Computed values

Si(001)-(2×1)-Cl surface, reaction Si2H6(g) + Cl* → SiH3* + SiH3Cl(g) (exchange with a surface group; the two bonds swap partners) at a surface Si atom, 2.36 nm² cell by ωB97M-V//r2SCAN+rVV10 (remark: not checked against measurements; includes a rearrangement after desorption) => product desorption energy 0.05 eV
acid hydrolysis of the Si–N bond in the SiCN cluster model Si(OH)₃-NHSi(CH₃)₃ by aqueous H₃O⁺, 3 further explicit waters, etchant at 1 mol/L, associative path by LC-ωPBE-D3(BJ)/SMD//B3LYP-D4 (remark: this method missed its lab check; ωB97M-V's Si-N barriers are far below those from measured etch rates) => effective activation Gibbs energy at 25 °C (maximum rise above the lowest preceding minimum, reactants included) 41.5 kJ/mol, log10 of the per-bond transition state theory rate in s⁻¹ at 25 °C in 1 M etchant 5.5
LaIrP (space group I4₁md), r2SCAN structure by PBEsol => ballistic conductance per unit area across the (001) plane 0.311 ×10¹⁵ S/m², ballistic conductance per unit area across the (100) plane 0.362 ×10¹⁵ S/m², ballistic conductance per unit area across the (110) plane 0.419 ×10¹⁵ S/m², ballistic conductance per unit area across the (101) plane 0.376 ×10¹⁵ S/m², ballistic conductance per unit area across the (111) plane 0.422 ×10¹⁵ S/m²
gas-phase dissociative ionization e⁻ + MoCp(allyl)(CO) → MoCp(CO)⁺ + allyl + 2 e⁻ by PBE0-D3(BJ)//ωB97X-D3(BJ) (remark: not checked against measurements; a ground state's spin is unsure) => thermochemical threshold at 0 K 9.72 eV
polar orthorhombic (Pca21) ZrO2, (011) film at 0% biaxial strain by PBEsol (remark: not checked against measurements) => lattice parameter a 5.257 Å, b-axis length 5.050 Å, cell parameter c 5.070 Å
Ru(0001), with a quarter layer of O in hcp hollows (2×2), surface Ru atom (bonded to 9 Ru, and to F of the adsorbate; 1.2 Å below the adsorbate-free surface's top heavy atom; one of 3 alike) beside reacted ClF3 (split into Cl (on Ru) and 3 × F (on Ru)), coverage 0.99 per nm² by r2SCAN on r2SCAN+rVV10 geometries (remark: other products may be lower) => net Bader charge of the ruthenium atom in the ground state 0.34 e, Bader charge of Ru with the core hole (hole charge included) 0.01 e
H_O (one H on an O site) in amorphous In-Ga-Zn oxide with In:Ga:Zn = 3:2:1, mean over sites, Fermi level at the conduction band minimum, against ½O2 and ½H2 by DD-PBE0 (remark: a learned potential made the glass; not checked against measurements; some of its traps are shallow in r2SCAN, and may ionise in a larger cell) => formation energy in charge state -1 4.23 eV
surface reaction CNH_ads → CN_ads + H_ads on CoSi(100), Co/Si termination by r2SCAN+rVV10//rev-vdW-DF2 (remark: the same calculation in rev-vdW-DF2 missed its lab check; the slab's lower magnetic state isn't used) => activation energy from the adsorbed reactant 1.18 eV
monoclinic HfO₂, Fe at the Hf position, charge -1, spin 5/2, about C1 symmetry, nucleus: O with 1 Fe at 1.96 Å and 2 Hf at 2.02 to 2.11 Å, 1.96 Å from the atom with the most spin by DD-PBE0 on HSE06 geometries => a_iso(¹⁷O) -14.3 MHz, A_dip(¹⁷O) (A∥ = A_iso + 2A_dip) -2.90 MHz, ¹⁷O quadrupolar coupling constant CQ -1.58 MHz, atomic spin population (Voronoi partitioning) 0.146 electrons
T-phase (P42/nmc) Hf₀.₅Zr₀.₅O₂ (101) film with 5 layers of metal ions and vacuum on both sides, indexed on a 3.6 × 3.6 × 5.2 Å cell, Hf and Zr in alternate planes, with 3 NH3 taken up on each face per 45 Å² cell by PBEsol on r2SCAN+rVV10 geometries (remark: not checked against measurements; it may have no barrier to the lower form; some molecules are loosely bound and turn easily; sensitive to the arrangement of H; only metastable) => abs(E_vac(top face) − E_vac(bottom face)) 0.39 eV
ion-pair production in the gas phase (e + NiPr₂ → (CH₃)₂CHNC(CH₃)₂⁺ + H⁻ + e), parent molecule: diisopropylaminyl radical by B2GP-PLYP-D3(BJ)//ωB97X-D3(BJ) (remark: not checked against measurements) => thermochemical threshold at 0 K 8.72 eV
polar orthorhombic (Pca21) ZrO₂ with Cd on 3.12% of the cation sites and compensating vacancies on 1.56% of the O sites, stress-free, one quasi-random Zr31CdO63 cell by HSE06 on r2SCAN+rVV10 geometries (remark: not checked against measurements) => calculated energy gap (counting any defect levels) 4.6 eV
gas-phase reaction Si(CF3)(NMe2)3 → Si(CF3)(NMe2)2 + NMe2 by PBE0-D3(BJ) (remark: not checked against measurements) => reaction enthalpy for bond cleavage at 298 K 389.1 kJ/mol, ΔS(298 K, 1 bar) for the reaction 196 J/(mol K)
gas-phase dissociation AlMe2(NH2) → AlMe2 + NH2 by CCSD(T)//ωB97X-D3(BJ) (remark: not checked against measurements) => 0 K bond dissociation energy 4.71 eV
amorphous InGaZnO4, Zn atom (bonded to 4 O; to 5 O without the defect; 2.34 Å from the defect) at interstitial H (charge +1; as a hydroxyl; nearest metals Zn at 2.3 Å, Zn at 2.3 Å, Zn at 2.6 Å, Zn at 2.6 Å and In at 2.8 Å) by r2SCAN (remark: such values missed their lab check; a learned potential made the glass) => ⁶⁷Zn NMR quadrupolar coupling parameter C_Q 19.2 MHz, quadrupolar asymmetry parameter ηQ 0.64
gas-phase reaction Al(iPr-amd)(C2H5)2 → Al(CH3CH(CH3)NC(CH2)NCH(CH3)CH3)(C2H5) + C2H6, iPr-amd: N,N'-diisopropylacetamidinate by CCSD(T)//PBE0-D3(BJ) (remark: the same calculation in ωB97M-V missed its lab check on main-group barriers) => transition-state enthalpy relative to reactants at 298 K, one step 254.6 kJ/mol